We ran B1WC on CdHg3Se4 [P-43m] (remark: doubtful: it includes the strain energy of another functional's geometry) and found that its alloy formation enthalpy from the F-43m parent compounds CdSe and HgSe is 8.457 meV/atom.